| Formula | System | Functional | Wavenumber of the lowest-lying optical phonon at the Brillouin zone centre (negative if imaginary) [cm^-1] |
|---|---|---|---|
| NiO2 | 2D slab, under an in-plane biaxial strain of -1.5% | PET-MAD-S 1.6 (machine-learned potential) | 533.1 |